| Crystal | Space group | System | Theory | Remark | Result |
|---|---|---|---|---|---|
| MgO | I4/mmm, #139 | neutral magnesium vacancy, under -1.2% of biaxial strain in the (001) plane, 32-atom cell, Mg-rich | MACE-MPA-0 (machine-learned potential) | - | energy of formation 6.95 eV |
| PbSnO₂ | P4mm, #99 | - | HSE06@PBE | - | calculated minimum direct energy gap 2.497 eV |
| LiIn(110) | Pm3̄m, #221 | 9.4 Å film | PET-MAD-S 1.6 (machine-learned potential) | - | specific surface energy 0.49 J/m2 |
| GeC | - | freestanding sheet | HSE06+D3(BJ) | - | calculated largest gap near EF 2.787 eV; calculated gap between the highest occupied and lowest unoccupied levels 2.787 eV |
| ScAlN2 | P-3m1 | Sn substituting for Sc (site 1 of 2), 1 in 12 | DFT (r2SCAN) | - | lattice parameter a 3.024 Å; c 14.90 Å; mean distance between the dopant and its 6 nearest neighbours 2.189 Å; change in average atomic volume 0.184 % |
| TaSe₂ | - | chlorine atom occupying a selenium lattice site in a sheet, 7.14% Cl | DFT (LDA) | doubtful | vacuum work function 5.58 eV |
| GeSiCSn(112̄0) | R3m, #160 | 7.5 Å film | MACE-MPA-0 (machine-learned potential) | - | specific surface energy 0.94 J/m2 |
| C14 Laves phase CaLi₂(101̄0) | P6₃/mmc, #194 | 15.9 Å film | DFT-PBEsol | - | vacuum work function 2.89 eV |